First-principles data

## an O vacancy with added 2 H near the interface of amorphous Al2O3 on amorphous SiO2, 5.2 Å into the amorphous Al2O3 from interface 1
TASK results
remark: one site in one model; one charge is only metastable; the glass itself may hold the carrier; the passivant doesn't stay bonded at the defect; includes a wider rearrangement of the stack; an unsure charge correction; the same calculation in HSE06 missed its lab check
ε(+3/+2) − E_VBM, a-Al2O3: -0.12 eV